1. open-framework Si (Si24), uniaxial strain ∥ [010]: -0.8%: r2SCAN (remark: without LO-TO splitting) top zone-centre optical mode 542 cm^-1 [experiment: unstrained Si (diamond, Fd-3m): highest zone-centre phonon 519.5 cm⁻¹ (Raman)]
2. inverse Heusler Mn2CoSi (space group F-43m): PET-OMat-S (machine-learned potential) lowest q = 0 optical phonon frequency ν_opt (minus sign if imaginary) 259.3 cm^-1
3. Ba2Ta2O7 (space group C2/m): PET-OMAD-S (machine-learned potential) modulus of rigidity (Hill average) 17.81 GPa, VRH Young's modulus 49.64 GPa, Poisson's ratio (Voigt–Reuss–Hill average) 0.393, longitudinal wave velocity of the polycrystalline aggregate 4.192 km s⁻¹, aggregate shear-wave velocity VS 1.758 km s⁻¹, θD from elastic constants 219.5 K
4. manganese telluride MnTe2 (space group P-3m1), at the lattice parameters of VTe2: r2SCAN+rVV10 magnetization M 1.0 μB/atom